{"compound": "Cs2SCl4Br2", "space_group": "I4/mmm, #139", "method": "HSE06", "computed smallest direct gap [eV]": 3.013, "hole mass (harmonic mean over directions) [m_e]": 1.884, "shear modulus (Hill average) [GPa]": 5.31, "Young's modulus (Hill average) [GPa]": 13.39, "elastic constant C11 [GPa]": 18.78, "elastic constant C12 [GPa]": 5.07}